We ran r²SCAN+rVV10 on monoclinic C7H6CoN4 (C2/c) and found that its shear modulus of elasticity is 5.3 GPa, its Young modulus is 14.7 GPa, its transverse contraction ratio is 0.38, its ρ_calc is 1.64 g cm⁻³, its bulk modulus is 16.0 GPa and its elastic anisotropy index Aᵁ is 2.3.
When hexagonal ordered W0.5Mo0.5S2 (P-6m2) is calculated with r²SCAN+rVV10, the shear modulus of elasticity is 41.4 GPa, the Young modulus is 101 GPa, the transverse contraction ratio is 0.22, the ρ_calc is 6.24 g cm⁻³, the bulk modulus is 40.9 GPa and the elastic anisotropy index Aᵁ is 5.9.